Formula & Symmetry & Functional & Density of states within about 0.2 eV of the Fermi level [states/eV per atom] \\
\hline
GaBSb2 & P3m1 & SCAN & 0.076 \\